Crystal & Symmetry & Case & Functional & Hole effective mass (harmonic mean over directions) [m0] \\
\hline
rhombohedral Tl$_3$AsS$_3$ & #160 & P = 1 GPa & GLLB-SC & 0.432 \\
orthorhombic K$_2$LiVS$_4$ & #70 & - & DFT (PBEsol) & 1.853 \\